[PBEsol] C1 Ge1 Si4 (Pm), Ga replacing Si (site 7 of 8), 1 out of 24 (remark: doubtful): substitutional energy = -0.25 eV
[PET-OMAD-S (machine-learned potential)] ordered Ge0.125Si0.875 (Pm), P replacing Ge, 1 out of 4: substitutional energy = -0.05 eV
[PET-MAD-S 1.6 (machine-learned potential)] intermetallic TiNbRu4Al2 (R-3m), Mo replacing Nb, 1 out of 4: substitutional energy = 1.14 eV
[PBEsol] PbS2 (lead disulfide) (I4/mcm), As replacing S, 1 out of 16 (remark: doubtful): substitutional energy = 0.81 eV
[rVV10] Zn3In2Te6 (zinc indium telluride) (P3m1), Cd replacing In (4-fold site), 1 out of 6: substitutional energy = -0.17 eV
[SevenNet-0 (machine-learned potential)] Hf2 Se5 Te1 Zr1 (P3m1), Bi replacing Te, 1 out of 4 (remark: doubtful: it includes the strain energy of another functional's geometry): substitutional energy = 1.59 eV
[PBEsol] Hf4CoIr3Sb4 (hafnium cobalt iridium antimonide) (P-43m), Te replacing Sb, 1 out of 8: substitutional energy = 1.23 eV
[MACE-MPA-0 (machine-learned potential)] intermetallic IrPd2 (P-3m1), Cu replacing Ir, 1 out of 9: substitutional energy = -0.17 eV
[PBE] ordered In0.25Ga0.75As (Amm2), Sn replacing In, 1 out of 4 (remark: doubtful): substitutional energy = 0.64 eV
[BLYP] C2 Nb1 Si1 Ta2 (I4mm), Ti replacing Nb, 1 out of 5 (remark: doubtful: it includes the strain energy of another functional's geometry): substitutional energy = -0.83 eV
[PET-OMat-S (machine-learned potential)] FeIn2S4 (iron diindium tetrasulfide) (I4_1/amd), N replacing S, 1 out of 16: substitutional energy = 2.02 eV
[LDA] Ge2 Sc2 Te5 (P-3m1), Sn replacing Sc, 1 out of 8 (remark: doubtful: it includes the strain energy of another functional's geometry): substitutional energy = 2.69 eV